Computed values

transition-state theory on rev-vdW-DF2//r2SCAN+rVV10 (no better than guessing on published processes) gives the initial uptake of bis(ethylcyclopentadienyl)ruthenium after the inhibitor butylphosphonic acid (100 Pa; a layer with a one-molecule gap in each cell wherever it stays) on unterminated Ru(0001) versus AlN(0001) bearing three NH$_{2}$ and one NH$_{3}$ per four top-layer Al atoms (one on each atom) (precursor at 10 Pa) (remark: this method missed its lab check on sticking probabilities; first steps on ideal surfaces, not a film's selectivity; this approach missed its lab check on selectivity; uptake on AlN may be too low; uptake on Ru(0001) is rough) a log10 of the uptake rate on Ru(0001) over that on AlN (150 °C) of 14.7 and a log10 of the uptake rate on Ru(0001) over that on AlN (250 °C) of 11.7.